Computed values

Q: What does HSE give for P substituting for N (site 3 of 5) in Ga7AlN5As3 (P1) (1 in 10)?
A: The mean density of states in a window of roughly ±0.4 eV centred on E<sub>F</sub> is 0.050 states/eV per atom.